Task: estimate the r2SCAN meta-GGA result for Ba2Ga4Ge3In (P-4m2).
Answer: absorption cross section per unit volume of a small sphere in water from 400 to 700 nm 11 μm²/μm³ and absorption cross section per unit volume of a small sphere in water from 700 to 1350 nm 4.2 μm²/μm³

Q: What does r2SCAN meta-GGA give for La3NiSi3 (Imm2)?
A: The stiffness coefficient c44 is 32.4 GPa, the stiffness coefficient c55 is 21.9 GPa and the stiffness coefficient c66 is 51.6 GPa.

Task: estimate the r2SCAN+rVV10 shifted to the HSE06 gap result for C4H14F6N8S2Si (P-1).
Answer: static refractive index n(0) 1.69, electronic dielectric constant 2.84, n(589 nm) 1.72, birefringence in the long-wavelength limit 0.327, optical anisotropy Δn (589 nm) 0.368 and constringence 26

Task: estimate the r2SCAN+rVV10 result for IrPd3Se8 (R-3m).
Answer: interband imaginary permittivity ε″ at 3 eV 11 and interband imaginary permittivity ε″ at 5 eV 5.0

Task: estimate the r2SCAN meta-GGA result for Ba12Cl5F19 (P-62m).
Answer: energy above the convex hull 5 meV/atom, cohesion energy 5.27 eV/atom and D_calc 4.96 g cm⁻³

Task: estimate the r2SCAN meta-GGA result for CaAlNpO6 (P-31c).
Answer: in-plane electron effective mass m*ab 24 m_e and electron effective mass along the c axis 45 m_e

Task: estimate the r2SCAN meta-GGA result for lithium hexafluoroarsenate(V) (R-3).
Answer: average electron effective mass 1.20 m_e

Task: estimate the r2SCAN meta-GGA result for Ho3Rh9Sn3Si2 (P-62m).
Answer: mean interband ε″ (800–2500 nm) 39

Q: What does r2SCAN meta-GGA give for Ga2NiPr (Cmmm)?
A: The absorption cross section per unit volume of a small sphere in water from 400 to 700 nm is 20 μm²/μm³ and the absorption cross section per unit volume of a small sphere in water from 700 to 1350 nm is 7.0 μm²/μm³.

Q: What does r2SCAN+rVV10 give for Bi2S3Sn2Te2 (P-3m1)?
A: The average Bader volume of Bi is 25.1 Å^3, the average Bader volume of Sn is 22.4 Å^3, the average Bader volume of Te is 40.1 Å^3 and the average Bader volume of S is 26.9 Å^3.

Task: estimate the r2SCAN meta-GGA result for Pt2Sc2Zn15 (R-3m).
Answer: D(EF) with spin-orbit interaction 0.41 per eV per atom and E_coh with spin-orbit coupling 2.45 eV/atom

Task: estimate the r2SCAN meta-GGA result for Ni3Zn2Sb (P-3m1).
Answer: reflectance trough wavelength 410 nm and reflectance at the dip 32 %